First-principles data

Within r2SCAN+U, HoFeO3 (Pnma, no. 62) is found to have a bulk modulus K of 199 GPa.

TlMnBr6 (C2/m) was studied in r2SCAN+U+rVV10 shifted to the HSE06 gap, where its refractive index for 589 nm light polarised parallel to the b-axis equals 1.87, its refractive index at 589 nm for light polarized at 51° to a equals 2.89 and its refractive index at 589 nm at 32° to the c axis equals 2.98.

Within r2SCAN, CrFe14Zn (Cmmm) is found to have a resistivity–mean free path product along the worst axis of 14.6 ×10⁻¹⁶ Ω m² and a degree of transport spin polarisation of 58 %.

ScZr (Pmmn, no. 59) was studied in r2SCAN, where its enthalpy of formation equals 0.01 eV atom⁻¹.

Pd2CuZn3 (P4/mmm, no. 123) was studied in r2SCAN, where its real part ε_1 of the complex permittivity for 633 nm light equals -13 and its imaginary part of the dielectric function at 633 nm equals 7.4.

Within r2SCAN, SrRhCu (C2/m, no. 12) is found to have a Sr 4d partial density of states at the Fermi level per eV per Sr atom of 0.17, a Rh 4d partial density of states at the Fermi level per eV per Rh atom of 0.95 and a Cu 3d partial density of states at the Fermi level per eV per Cu atom of 0.25.

Within r2SCAN, SmCuSn (P63/mmc) is found to have a total DOS at the Fermi energy calculated with SOC of 0.26 per eV per atom.

C17H15BrN2O2 (P-1, no. 2) was studied in r2SCAN+rVV10 shifted to the HSE06 gap, where its photon energy hν at the 1 per micron onset of direct absorption equals 3.76 eV, its calculated optical absorption onset relative to E_g equals 0.00 eV, its photon energy hν at the 10 per micron onset of direct absorption equals 3.89 eV, its linear absorption coefficient (direct transitions, 589 nm) equals 0.00 per μm and its ideal solar cell efficiency for a 0.5 μm thick absorber with direct absorption only equals 0.4 %.

Mn2Sn(PO4)3 (R-3c) was studied in r2SCAN+U, where its Mn 3d partial density of states at the Fermi level per eV per Mn atom equals 0.78, its Sn 5s partial density of states at the Fermi level per eV per Sn atom equals 0.007, its Sn 5p partial density of states at the Fermi level per eV per Sn atom equals 0.011, its P 3p partial density of states at the Fermi level per eV per P atom equals 0.011 and its O 2p partial density of states at the Fermi level per eV per O atom equals 0.091.

Measurements on In2O3 (Ia-3) find a refractive index of 2.1 and an electronic permittivity of 4.5. In2O3 (Pnma, no. 62) was studied in r2SCAN shifted to the HSE06 gap, where its long-wavelength limit of the optical refractive index n_∞ equals 2.21, its ε_inf equals 4.88, its index of refraction n for 589 nm light equals 2.41, its double refraction at long wavelengths equals 0.027, its refractive-index anisotropy at 589 nm equals 0.080 and its photon energy hν at the 1 per micron onset of direct absorption equals 1.92 eV.

Hf4C2BiAs (P-6m2, no. 187) was studied in r2SCAN, where its DOS-weighted average of E − E_F over occupied Bi 6p states equals -3.74 eV, its As 4s orbital occupancy per atom equals 1.5, its DOS-weighted average of E − E_F over occupied As 4s states equals -11.17 eV, its As 4p orbital occupancy per atom equals 3.8 and its DOS-weighted average of E − E_F over occupied As 4p states equals -3.09 eV.

CuSi3P4 (Fmm2, no. 42) was studied in r2SCAN, where its nearest-neighbour bond length d(Cu–P) equals 2.25 Å and its nearest-neighbour bond length d(Si–P) equals 2.25 Å.

Within r2SCAN, U3Co4Ge7 (I4/mmm, no. 139) is found to have a volume of 16.8 A^3/atom.

Within r2SCAN, Ca3Pd3In (Cmcm, no. 63) is found to have an imaginary part of the dielectric constant due to interband transitions at 3 eV of 6.1 and an imaginary part of the dielectric constant due to interband transitions at 5 eV of 4.2.

Na2Fe2NpO6 (Cm, no. 8) was studied in r2SCAN+U shifted to the HSE06 gap, where its calculated optical absorption onset relative to E_g equals 0.02 eV, its photon energy hν at the 10 per micron onset of direct absorption equals 2.23 eV, its linear absorption coefficient (direct transitions, 589 nm) equals 4.0 per μm and its ideal solar cell efficiency for a 0.5 μm thick absorber with direct absorption only equals 20.8 %.

Sr2Sn(Se4)(OH)6·6H2O (P-1, no. 2) was studied in r2SCAN+rVV10, where its ratio of bulk modulus to shear modulus equals 2.47, its speed of longitudinal sound waves equals 3.99 km s⁻¹, its transverse speed of sound equals 2.05 km s⁻¹, its v_m equals 2.29 km s⁻¹, its T_D equals 306 K and its minimal lattice thermal conductivity (k_min) equals 0.91 W/mK.